- Rh6ZnP4 (P-6m2): r2SCAN meta-GGA resistivity times mean free path along worst axis 26.5 ×10⁻¹⁶ Ω m²
- Ni4Pt5 (C2/m): r2SCAN meta-GGA resistivity times mean free path along worst axis 9.50 ×10⁻¹⁶ Ω m², spin polarisation of current 18 %
- Ag2Au6Sn (C2/m): r2SCAN meta-GGA resistivity times mean free path along worst axis 13.0 ×10⁻¹⁶ Ω m²
- Ca3AgAu3 (Imm2): r2SCAN meta-GGA resistivity times mean free path along worst axis 24.4 ×10⁻¹⁶ Ω m²
- Pt2InGa3 (Pmc21): r2SCAN meta-GGA resistivity times mean free path along worst axis 18.8 ×10⁻¹⁶ Ω m²
- Y8Ge5Te (I-4): r2SCAN meta-GGA resistivity times mean free path along worst axis 56.9 ×10⁻¹⁶ Ω m², spin polarisation of current 90 %
- YMgRhSi2 (C2/m): r2SCAN meta-GGA resistivity times mean free path along worst axis 49.2 ×10⁻¹⁶ Ω m²
- BaFeSi3 (I4mm): r2SCAN meta-GGA resistivity times mean free path along worst axis 27.8 ×10⁻¹⁶ Ω m², spin polarisation of current 29 %
- Ti4Al (Imma): r2SCAN meta-GGA resistivity times mean free path along worst axis 121 ×10⁻¹⁶ Ω m²
- Pd2Bi5 (C2/c): r²SCAN+rVV10 resistivity times mean free path along worst axis 22.7 ×10⁻¹⁶ Ω m²
- La3YMg (C2/m): r2SCAN meta-GGA resistivity times mean free path along worst axis 42.7 ×10⁻¹⁶ Ω m², spin polarisation of current -5 %
- Mg2Rh5Ge (Pbam): r2SCAN meta-GGA resistivity times mean free path along worst axis 18.1 ×10⁻¹⁶ Ω m²
- LaCeGe4 (I-4m2): r2SCAN meta-GGA resistivity times mean free path along worst axis 23.2 ×10⁻¹⁶ Ω m²
- BaSc2Bi2S (P4/mmm): r²SCAN+rVV10 resistivity times mean free path along worst axis 39.5 ×10⁻¹⁶ Ω m²
- TiNbVZn (P4mm): r2SCAN meta-GGA resistivity times mean free path along worst axis 18.6 ×10⁻¹⁶ Ω m²
- LaNiCuIn5 (Imm2): r2SCAN meta-GGA resistivity times mean free path along worst axis 22.8 ×10⁻¹⁶ Ω m²
- La2AgZn (Pmm2): r2SCAN meta-GGA resistivity times mean free path along worst axis 21.9 ×10⁻¹⁶ Ω m²
- Ag5Zn (Cm): r2SCAN meta-GGA resistivity times mean free path along worst axis 10.9 ×10⁻¹⁶ Ω m²
- Ti5Ta2Nb4 (C2/m): r2SCAN meta-GGA resistivity times mean free path along worst axis 19.3 ×10⁻¹⁶ Ω m²
- Hf2RhGe (P21/m): r2SCAN meta-GGA resistivity times mean free path along worst axis 17.5 ×10⁻¹⁶ Ω m²
- Sc4RhCu3 (Pmmm): r2SCAN meta-GGA resistivity times mean free path along worst axis 10.7 ×10⁻¹⁶ Ω m²
- Ti6GaAs2 (P-62m): r2SCAN meta-GGA resistivity times mean free path along worst axis 59.2 ×10⁻¹⁶ Ω m²
- CoRuIr2O8 (Cmmm): r²SCAN+U resistivity times mean free path along worst axis 349 ×10⁻¹⁶ Ω m²
- Cu8ZnAl4 (Pmm2): r2SCAN meta-GGA resistivity times mean free path along worst axis 17.3 ×10⁻¹⁶ Ω m²
- Y3WAl3Ge2 (P-62m): r2SCAN meta-GGA resistivity times mean free path along worst axis 66.9 ×10⁻¹⁶ Ω m²
- Ca2CoCu3Ge4 (P-4m2): r2SCAN meta-GGA resistivity times mean free path along worst axis 44.1 ×10⁻¹⁶ Ω m²
- MnRu4Al5 (P4/mmm): r2SCAN meta-GGA resistivity times mean free path along worst axis 22.7 ×10⁻¹⁶ Ω m²
- CuFeAlS4 (P4122): r2SCAN meta-GGA resistivity times mean free path along worst axis 665 ×10⁻¹⁶ Ω m²
- Ca4IrIn (P-1): r2SCAN meta-GGA resistivity times mean free path along worst axis 52.4 ×10⁻¹⁶ Ω m²
- Ce6NbO12 (R-3): r²SCAN+U resistivity times mean free path along worst axis 186 ×10⁻¹⁶ Ω m², spin polarisation of current 100 %
- BaCu2Sn (R-3m): r2SCAN meta-GGA resistivity times mean free path along worst axis 43.6 ×10⁻¹⁶ Ω m²
- Ti2PdP2 (P63/mmc): r2SCAN meta-GGA resistivity times mean free path along worst axis 34.3 ×10⁻¹⁶ Ω m²